Computed values

When Na3TlCe2Se6 (space group C2/m) is calculated with r2SCAN+rVV10, the average partial charge on sodium by Bader partitioning is 0.86 e, the average partial charge on thallium by Bader partitioning is 0.75 e, the average partial charge on cerium by Bader partitioning is 1.84 e and the average partial charge on selenium by Bader partitioning is -1.17 e.